Calculated properties

When TiSnS3 [Pnma, #62] is calculated with r2SCAN+rVV10, the conduction-band density-of-states effective mass is 2.6 mₑ, the 300 K effective density of conduction-band states N_C is 1.1e+20 cm⁻³, the energy of the next conduction band above the lowest one is 0.00 eV, the m_h is 0.60 mₑ, the density of states effective mass of holes is 0.97 mₑ and the effective valence band density of states (300 K) is 2.4e+19 cm⁻³.

We ran r2SCAN meta-GGA on Ca2LaBiO6 [P21/c, #14] and found that its absolute value of the nuclear quadrupole coupling constant of lanthanum is 77.0 MHz, its highest-frequency La NQR line is 15.2 MHz, its main component V_zz of the EFG tensor at Bi is -7.01 ×10²¹ V/m², its Bi-site field-gradient asymmetry parameter is 0.99, its absolute value of the nuclear quadrupole coupling constant of bismuth is 71.5 MHz and its highest-frequency Bi NQR line is 10.9 MHz.